r2SCAN+rVV10 predicts that the (001) surface of La6BiS4 (space group Cmcm) has a surface energy of 0.92 J/m2.
r2SCAN+rVV10 predicts that the trigonal Ag3BiSe3(0001) surface (space group P-31m, trigonal) has a surface energy of 0.30 J/m2.
r2SCAN+rVV10 predicts that the CaFe2O4-type In2O4Sr(100) surface has a surface energy of 1.43 J/m2.
r²SCAN gives the tetragonal GeHf3O8(110) surface (space group I-42m, tetragonal) a surface energy of 1.65 J/m2.
r²SCAN gives the orthorhombic COs2SiTh(110) surface (space group Cmcm, orthorhombic) a surface energy of 2.14 J/m2.
r²SCAN predicts that the (10-1) surface of Zr2NiAs (space group P21/m) (no spin) has a surface energy of 1.60 J/m2.
r2SCAN+rVV10 gives the orthorhombic S2TeY4(012) surface (space group Cmcm, orthorhombic) a surface energy of 0.96 J/m2.
r²SCAN predicts that the (031) surface of Fe13Ni3 (space group Amm2) has a surface energy of 2.59 J/m2.
r²SCAN predicts that the (02-21) surface of YNi6Ge4 (space group R-3m) has a surface energy of 1.19 J/m2.
r2SCAN+rVV10 predicts that the trigonal Cu2PdTe6(2-1-12) surface (space group P-31m, trigonal) (remark: perhaps lowered by a distortion) has a surface energy of 0.42 J/m2.
r²SCAN predicts that the orthorhombic GaGd2Sn(001) surface (space group Amm2, orthorhombic) has a surface energy of 0.83 J/m2.
r²SCAN predicts that the orthorhombic GaMg2Pd2(112) surface (space group Immm, orthorhombic) has a surface energy of 1.06 J/m2.
r2SCAN+rVV10 gives the tetragonal HgK2SnTe4(100) surface (space group I-42m, tetragonal) a surface energy of 0.31 J/m2.
r²SCAN gives the tetragonal F6Rb3Y(310) surface (space group I4/mmm, tetragonal) (remark: perhaps lowered by a distortion) a surface energy of 0.13 J/m2.
r²SCAN gives the (130) surface of HfTiZnN (space group Cmcm) a surface energy of 2.04 J/m2.
r²SCAN gives the (111) surface of CuCd2InS4 (space group I-42m) (remark: may be polar) a surface energy of 0.65 J/m2.
r²SCAN gives the (110) surface of ThMgPb (space group I4/mmm) a surface energy of 0.94 J/m2.
r2SCAN+rVV10 predicts that the rhombohedral F6Se(0001) surface (space group R-3, rhombohedral) has a surface energy of 0.10 J/m2.
r²SCAN predicts that the palmierite-type O8Sr3V2(0001) surface has a surface energy of 0.81 J/m2.
r²SCAN gives the monoclinic Ag5GeO4(10-2) surface (space group P2_1/c, monoclinic) a surface energy of 0.55 J/m2.
r²SCAN predicts that the orthorhombic AlNO2Zn2(110) surface (space group Pca2_1, orthorhombic) has a surface energy of 1.44 J/m2.
r²SCAN predicts that the (101) surface of Ca16SnGe15N32 (space group I-4) has a surface energy of 1.64 J/m2.
r²SCAN predicts that the monoclinic O6WY2(013) surface has a surface energy of 0.95 J/m2.
r²SCAN gives the monoclinic O4SnTi(010) surface (space group P2/c, monoclinic) a surface energy of 1.36 J/m2.